Computed values

Crystal; Space group; Case; Theory; Remark; Calculated band gap narrowing [eV]; Valence band edge relative to the perfect crystal's [eV]; Conduction band edge relative to the perfect crystal's [eV]
gallium monoarsenide; P6_3mc, #186; I3 (T2) fault on the (0001) plane, with a periodicity of 53 Å; r²SCAN; "not checked against measurements; a shift away from the gap comes only from the repetition"; 0.001; -0.008; -0.009
InP; F-43m; antiphase boundary on (110), after sliding sideways from the ideal structure, under 3% tensile strain along the plane's normal, counting the work against that constant stress, repeated every 30 Å; r²SCAN; not checked against measurements; 0.325; 0.291; -0.034
carborundum; F-43m, #216; intrinsic stacking fault (ISF) on (111), ε⊥ = −3% (tension positive), energies as enthalpies at the resulting constant normal stress, period 49 Å; r²SCAN; "not checked against measurements; a shift away from the gap comes only from the repetition; not converged with the faults' spacing"; 0.008; 0.021; 0.013
boron nitride; F-43m, #216; (111) extrinsic stacking fault, with a periodicity of 52 Å; HSE06 on r²SCAN geometries; a shift away from the gap comes only from the repetition; -0.002; 0.032; 0.035
indium monoantimonide; F-43m, #216; laterally shifted antiphase boundary on (110), translation state displaced in-plane from the ideal structure, recurring with a period of 30 Å; TASK on r²SCAN geometries; "not checked against measurements; a shift away from the gap comes only from the repetition"; 0.053; 0.132; 0.079
gallium mononitride; P6_3mc, #186; (0001) I1 intrinsic stacking fault, εxx = εyy = +2% with x and y in the plane, one per 49 Å in a periodic cell; r²SCAN; not checked against measurements; 0.024; 0.005; -0.019
gallium monophosphide; F-43m, #216; intrinsic stacking fault (ISF) on (111), with a periodicity of 44 Å; TASK on r²SCAN geometries; not checked against measurements; 0.029; 0.020; -0.008
GaSb; F-43m; coherent twin boundary on (111), a rotation twin, under 2% tensile biaxial strain in the plane, repeated every 35 Å; TASK on r²SCAN geometries; "not checked against measurements; a shift away from the gap comes only from the repetition"; -0.005; 0.001; 0.006
cadmium(II) telluride; F-43m, #216; CTB on (111), rotation twin, 3% tensile strain normal to the plane, including the work done against that constant stress, repeat distance 35 Å; TASK on r²SCAN geometries; "not checked against measurements; a shift away from the gap comes only from the repetition"; -0.003; 0.002; 0.005